a-GaZnO (Ga:Zn = 2:1), Ga atom (bonded to 4 O; 3.93 Å from the defect) at an O vacancy with one H 4.1 Å away (charge -1; as H on metal; the missing O was bonded to 2 Ga and 1 Zn; the metals nearest to the vacant site are Zn at 1.3 Å, Ga at 1.4 Å, Ga at 2.5 Å, Ga at 3.3 Å and Ga at 3.7 Å) by LAK on r2SCAN geometries (remark: such values missed their lab check; a learned potential made the glass; metals trap two of the electrons; includes a lasting rearrangement of the glass) -> ⁷¹Ga NMR quadrupolar coupling parameter C_Q -10.5 MHz
F-terminated wurtzite ZnO(10-10) with 11.9 F/nm², ligand transfer F* + SiF3Cl → Cl* + SiF4, which hands Cl to a top Zn atom (originally bonded to 4 F and 1 O), 1.34 nm² cell by HSE06-D3(BJ)//r2SCAN+rVV10 (remark: not checked against measurements; other bonds change too; the product has a lower form; the surface is metastable, as it has a lower form) -> energy change of reaction, separated reactants to products after desorption -0.31 eV, energy of the desorbed gaseous product relative to its adsorbed state 0.49 eV
monoclinic HfO2 (space group P21/c), Sc on Hf's site next to Ta on Hf's site, charge 0, atom: Ta with 7 O at 1.93 to 2.22 Å, part of the defect by r2SCAN -> QTAIM atomic charge of Ta in the ground state 2.93 e
a-GaZnO (Ga:Zn = 1:5), Ga atom (bonded to 5 O; to 4 O without the defect; 3.79 Å from the defect) at an O vacancy holding one H (charge +1; as H on metal; the missing O was bonded to 1 Ga and 3 Zn; nearest metals Ga at 1.8 Å, Zn at 2.0 Å, Zn at 2.5 Å, Zn at 2.7 Å and Ga at 3.2 Å) by HSE06 on r2SCAN geometries (remark: such values missed their lab check; a learned potential made the glass; the sign means little, as η is near 1) -> ⁷¹Ga NMR quadrupolar coupling parameter C_Q 8.5 MHz
isolated Mg atom dissolved in a-SiOC (9% C, no H), Fermi level at mid-gap by HSE06 on r2SCAN geometries (remark: not checked against measurements; the glass is a bond-switching model; no lower charge was tried) -> thermodynamically stable charge state 0.00 e
reaction Ir(MeCp)(cod)* + O* → Ir(cod)* + cyclo[C(CH3)(O)CHCHCHCH]* on Ir(111) precovered with 7.4 O per nm², 1.61 nm² cell, cod: 1,5-cyclooctadiene by harmonic transition-state theory on optB88-vdW//rev-vdW-DF2 (remark: the same calculation in rev-vdW-DF2 missed its lab check on clean surfaces' barriers; includes a transfer of charge that depends on the cell, and is probably overstated; the barrier may be too high, as the path starts above the reactants' lowest state; the path may rise further; only an estimate, as no saddle converged; may be too fast, as any rise to the separated fragments isn't counted) -> log10 of the forward rate coefficient in s⁻¹ per surface site at 200 °C, for unit coverages of the reactants -15.4, log10 of the forward rate coefficient in s⁻¹ per surface site at 300 °C, for unit coverages of the reactants -10.4, log10 of the forward rate coefficient in s⁻¹ per surface site at 400 °C, for unit coverages of the reactants -6.9
C replacing O in the TiN(111)/m-HfO2(001)/TiN(111) MIM stack, 1.4 Å from the electrode's outer plane at interface 1, at a site bonded to 2 Hf + 1 Ti, 6.3×10¹³ per cm² by LAK (remark: one site in one model; the defect moves or rebonds away from this site; not checked against measurements) -> E_form at the electrode EF vs. graphite and molecular O2 4.87 eV
ordered Ga0.25Al0.75P (space group P-43m), Y(Ga) defect, an ordered alloy, with the pure elements as reservoirs by HSE06 (remark: a hybrid suits this metal reservoir poorly; not checked against measurements) -> defect formation energy with EF halfway between the VBM and CBM -0.45 eV, equilibrium charge state for a mid-gap Fermi level 0.00 e, formation energy (charge 0, Fermi level at VBM) -0.45 eV